According to r²SCAN+U+rVV10, NaInTiCl6 (space group P312) has a principal component of the electric field gradient at the sodium site of 0.30 ×10²¹ V/m², a Na-site field-gradient asymmetry parameter of 0.00, an abs(C$_{Q}$) for Na of 0.754 MHz, a highest pure quadrupole resonance frequency of sodium of 0.377 MHz, a principal component of the electric field gradient at the indium site of -0.173 ×10²¹ V/m² and an In-site field-gradient asymmetry parameter of 0.00.

At the r²SCAN+U level, monoclinic K$_{2}$FeF$_{5}$ (space group C2/m, monoclinic) shows a principal component of the electric field gradient at the iron site of -2.28 ×10²¹ V/m² and a Fe-site field-gradient asymmetry parameter of 0.60.

According to DFT (r2SCAN), orthorhombic barium yttrium oxide (space group Cmcm, orthorhombic) has a principal component of the electric field gradient at the barium site of -6.23 ×10²¹ V/m², a Ba-site field-gradient asymmetry parameter of 0.76, an abs(C$_{Q}$) for Ba of 35.6 MHz, a highest pure quadrupole resonance frequency of barium of 19.4 MHz, a principal component of the electric field gradient at the yttrium site of -7.53 ×10²¹ V/m² and an Y-site field-gradient asymmetry parameter of 0.98.

According to DFT (r2SCAN), MgZn (space group Pmma) has a principal component of the electric field gradient at the magnesium site of 0.14 ×10²¹ V/m², a Mg-site field-gradient asymmetry parameter of 0.12, an abs(C$_{Q}$) for Mg of 0.674 MHz, a highest pure quadrupole resonance frequency of magnesium of 0.202 MHz, a principal component of the electric field gradient at the zinc site of 1.27 ×10²¹ V/m² and a Zn-site field-gradient asymmetry parameter of 0.42.

According to DFT (r2SCAN), trigonal BaInSn (space group P3m1, trigonal) has a principal component of the electric field gradient at the barium site of 3.02 ×10²¹ V/m², a Ba-site field-gradient asymmetry parameter of 0.00, an abs(C$_{Q}$) for Ba of 17.2 MHz, a highest pure quadrupole resonance frequency of barium of 8.62 MHz, a principal component of the electric field gradient at the indium site of 1.53 ×10²¹ V/m² and an In-site field-gradient asymmetry parameter of 0.00.

According to DFT (r2SCAN), orthorhombic uranyl dibromide (space group Pnma, orthorhombic) has a principal component of the electric field gradient at the uranium site of 57.6 ×10²¹ V/m², a U-site field-gradient asymmetry parameter of 0.09, a principal component of the electric field gradient at the bromine site of -17.0 ×10²¹ V/m², a Br-site field-gradient asymmetry parameter of 0.67, an abs(C$_{Q}$) for Br of 127 MHz and a highest pure quadrupole resonance frequency of bromine of 68.0 MHz.

At the DFT (r2SCAN) level, Y2Ni3ZnSn4 (space group P-4m2) shows a principal component of the electric field gradient at the yttrium site of 3.37 ×10²¹ V/m², an Y-site field-gradient asymmetry parameter of 0.29, a principal component of the electric field gradient at the zinc site of -1.37 ×10²¹ V/m², a Zn-site field-gradient asymmetry parameter of 0.00, an abs(C$_{Q}$) for Zn of 4.05 MHz and a highest pure quadrupole resonance frequency of zinc of 1.21 MHz.

According to r²SCAN+rVV10, monoclinic Rb2Sc2US6 (space group C2/m) has a principal component of the electric field gradient at the rubidium site of -6.65 ×10²¹ V/m², a Rb-site field-gradient asymmetry parameter of 0.03, an abs(C$_{Q}$) for Rb of 21.5 MHz, a highest pure quadrupole resonance frequency of rubidium of 10.7 MHz, a principal component of the electric field gradient at the scandium site of 0.53 ×10²¹ V/m² and a Sc-site field-gradient asymmetry parameter of 0.19.

At the r²SCAN+rVV10 level, rhombohedral Ba$_{3}$MnThS$_{6}$ (space group R$\bar{3}$c, rhombohedral) shows a principal component of the electric field gradient at the sulfur site of 1.49 ×10²¹ V/m², a S-site field-gradient asymmetry parameter of 0.69, an abs(C$_{Q}$) for S of 2.49 MHz and a highest pure quadrupole resonance frequency of sulfur of 1.34 MHz.

According to r²SCAN+rVV10, monoclinic AuPS$_{2}$ (space group Cm, monoclinic) has a principal component of the electric field gradient at the phosphorus site of 4.80 ×10²¹ V/m² and a P-site field-gradient asymmetry parameter of 0.32.

According to r²SCAN+rVV10, monoclinic Ta$_{2}$MoS$_{6}$ (space group C2/m, monoclinic) has a principal component of the electric field gradient at the tantalum site of -14.5 ×10²¹ V/m², a Ta-site field-gradient asymmetry parameter of 0.30, an abs(C$_{Q}$) for Ta of 1113 MHz, a highest pure quadrupole resonance frequency of tantalum of 236 MHz, a principal component of the electric field gradient at the molybdenum site of -10.4 ×10²¹ V/m² and a Mo-site field-gradient asymmetry parameter of 0.22.

At the r²SCAN+U level, monoclinic ZnMnGe$_{2}$O$_{6}$ (space group C2/c, monoclinic) shows a principal component of the electric field gradient at the zinc site of -9.65 ×10²¹ V/m², a Zn-site field-gradient asymmetry parameter of 0.30, an abs(C$_{Q}$) for Zn of 28.5 MHz, a highest pure quadrupole resonance frequency of zinc of 8.40 MHz, a principal component of the electric field gradient at the manganese site of -3.12 ×10²¹ V/m² and a Mn-site field-gradient asymmetry parameter of 0.50.

According to DFT (r2SCAN), hexagonal Ti$_{4}$CuC$_{2}$S (space group P$\bar{6}$m2, hexagonal) has a principal component of the electric field gradient at the copper site of -3.05 ×10²¹ V/m², a Cu-site field-gradient asymmetry parameter of 0.00, an abs(C$_{Q}$) for Cu of 16.2 MHz, a highest pure quadrupole resonance frequency of copper of 8.11 MHz, a principal component of the electric field gradient at the carbon site of 0.27 ×10²¹ V/m² and a C-site field-gradient asymmetry parameter of 0.00.

According to DFT (r2SCAN), Na2In2B2P4O16(OH)2 (space group P21/c) has a principal component of the electric field gradient at the sodium site of -0.50 ×10²¹ V/m², a Na-site field-gradient asymmetry parameter of 0.37, an abs(C$_{Q}$) for Na of 1.26 MHz, a highest pure quadrupole resonance frequency of sodium of 0.646 MHz, a principal component of the electric field gradient at the indium site of 1.14 ×10²¹ V/m² and an In-site field-gradient asymmetry parameter of 1.

According to r²SCAN+rVV10, rhombohedral Ca$_{2}$P$_{2}$Se$_{6}$ (space group R$\bar{3}$, rhombohedral) has a principal component of the electric field gradient at the calcium site of 0.007 ×10²¹ V/m², a Ca-site field-gradient asymmetry parameter of 0.00, an abs(C$_{Q}$) for Ca of 0.0066 MHz, a highest pure quadrupole resonance frequency of calcium of 0.0014 MHz, a principal component of the electric field gradient at the phosphorus site of 0.058 ×10²¹ V/m² and a P-site field-gradient asymmetry parameter of 0.00.

At the r²SCAN+rVV10 level, trigonal KAgCeCl$_{6}$ (space group P$\bar{3}$1c, trigonal) shows a principal component of the electric field gradient at the chlorine site of -4.18 ×10²¹ V/m², a Cl-site field-gradient asymmetry parameter of 0.04, an abs(C$_{Q}$) for Cl of 8.26 MHz and a highest pure quadrupole resonance frequency of chlorine of 4.13 MHz.